gas-phase reaction Ga(CF3)Cl2 → GaCl2 + CF3 / a collision-limit estimate on r2SCAN-D4//PBE0-D3(BJ) (remark: not checked against measurements) / log10 of an upper bound on the high-pressure rate constant in s⁻¹ at 200 °C: -9.1 / log10 of an upper bound on the high-pressure rate constant in s⁻¹ at 300 °C: -4.2 / log10 of an upper bound on the high-pressure rate constant in s⁻¹ at 400 °C: -0.8
gas-phase reaction MoCl5(NH3) → MoCl5 + NH3 / a collision-limit estimate on ωB97M-V//PBE0-D3(BJ) (remark: not checked against measurements) / log10 of an upper bound on the high-pressure rate constant in s⁻¹ at 200 °C: 6.0 / log10 of an upper bound on the high-pressure rate constant in s⁻¹ at 300 °C: 8.0 / log10 of an upper bound on the high-pressure rate constant in s⁻¹ at 400 °C: 9.4
gas-phase reaction Zr(OH)(OMe)3 → Zr(OH)(OMe)2 + OMe / a collision-limit estimate on PBE0-D3(BJ) (remark: not checked against measurements) / log10 of an upper bound on the high-pressure rate constant in s⁻¹ at 200 °C: -31.0 / log10 of an upper bound on the high-pressure rate constant in s⁻¹ at 300 °C: -22.3 / log10 of an upper bound on the high-pressure rate constant in s⁻¹ at 400 °C: -16.1
the gas-phase reaction SnCl(NMe2)3 → SnCl(NMe2)2 + NMe2 / a collision-limit estimate on CCSD(T)//PBE0-D3(BJ) (remark: not checked against measurements; the program warned about an electronic state) / log10 of an upper bound on the high-pressure rate constant in s⁻¹ at 200 °C: -5.6 / log10 of an upper bound on the high-pressure rate constant in s⁻¹ at 300 °C: -1.0 / log10 of an upper bound on the high-pressure rate constant in s⁻¹ at 400 °C: 2.3